Crystal, Symmetry, Case, Theory, Result
Pd3InSn2, Cmcm, "(110) surface, 12.2-Å-thick slab", SOGGA, density of states within about 0.2 eV of the Fermi level 0.499 states/eV per atom
Sb3AsSe6, P21/m, "atomically thin sheet, thickness of 2 layers", rVV10, mean electron mass 0.22 electron masses